crystal & method & electron barrier from the first layer into the second [eV] & hole barrier from the first layer into the second [eV] & calculated first layer's gap [eV] & calculated second layer's gap [eV] \\
\hline
In0.625Al0.1875Ga0.1875As/In0.6875Al0.3125P on InP(001) & HSE06 + SOC & 0.583 & 0.396 & 0.856 & 1.83 \\